Computed values

formula; space group; system; observed; functional; result
FH3KO4P; P21/c; -; -; r2SCAN; "phonon cutoff frequency 3079 1/cm; highest zone-centre LO frequency 3079 1/cm; mean phonon frequency 757 1/cm; Debye temperature from the first moment of the phonon density of states 1453 K; largest gap in the phonon spectrum 928 1/cm; ZPE 140.9 meV per atom"
CrLiO7P2; P21; at 600 kelvin; -; r2SCAN+U; "lattice contribution to the thermal conductivity 2.9 W m-1 K-1; κL (isotopically pure) 2.9 W m-1 K-1; lattice thermal conductivity at a grain size of 100 nm 2.3 W m-1 K-1; lattice thermal diffusivity 0.93 mm²/s; CV 3.09 MJ/(m³ K); anharmonic linewidth/frequency (heat-capacity-weighted, %) 4.0"
Ga5NiY; P4/mmm; -; -; r2SCAN; "root-mean-square Fermi velocity 0.81 ×10⁶ m/s; logarithmic average phonon frequency ω_log 13 meV; ħω̄_2 16 meV; λ⟨ω²⟩ 120 meV²; median phonon energy weighted by α²F(ω)/ω 12 meV; ħω_max 31 meV"
Mg3O4V; Cmmm; -; -; PBEsol+U; "high-frequency dielectric constant 3.84; phonon contribution to the static permittivity 6.18; refractive index (RI) 1.96; optical anisotropy Δn 0.090; normal-incidence reflectance below the band gap 0.105; electronic part of the polarisability (αel) 8.84 Å³ per formula unit"
O5Pd2Y2; P42/m; -; -; HSE06; "high-frequency dielectric constant 5.45; refractive index (RI) 2.33; optical anisotropy Δn 0.243; normal-incidence reflectance below the band gap 0.160; electronic part of the polarisability (αel) 16.0 Å³ per formula unit"
Ba2V2O7; P-1; at 300 K; -; r2SCAN; "a-axis lattice thermal conductivity 1.1 W m-1 K-1; lattice thermal conductivity along [010] 1.0 W m-1 K-1; lattice part of the thermal conductivity along c 1.2 W m-1 K-1"
Ba2BiNbO6; R-3; -; -; HSE06; "high-frequency dielectric constant 5.11; refractive index (RI) 2.26; optical anisotropy Δn 0.018; normal-incidence reflectance below the band gap 0.149; electronic part of the polarisability (αel) 21.8 Å³ per formula unit"
Pd2Si; I4/mmm; -; Pd2Si (Fe2P type, P-62m): resistivity 18.9 μΩ cm (single crystal, in the basal plane, 298 K), resistivity 13.7 μΩ cm (single crystal, along c, 298 K); r2SCAN; "resistivity at 300 K with current parallel to a 7.3 μΩ-cm; electrical resistivity along the c axis at 300 K 5.0 μΩ-cm"